DFT results

Task: estimate the HSE06 result for neutral antisite Sc on the Sn sublattice (Sc_Sn) in tetragonal ScPt9Sn2 (space group P4/mmm) (24-atom cell).
Answer: density of electronic states g(E) within roughly 0.4 eV on either side of the Fermi level 0.413 states/eV per atom

Q: What does r²SCAN+SOC give for W substituting for Mo (next to 2 N) in Ta3Mo3CN3 (space group P4mm) (1 in 12)?
A: The density of electronic states g(E) within roughly 0.4 eV on either side of the Fermi level is 0.377 states/eV per atom.